With DD-PBE0 on HSE06 geometries, we obtain for Ni substituting for Zr (Ni(Zr)) in monoclinic zirconia (space group P21/c) (charge -1, spin 1/2, about C1 symmetry) a total nickel spin population of 0.98 electrons, a total oxygen spin population of 0.01 electrons and a total zirconium spin population of 0.02 electrons.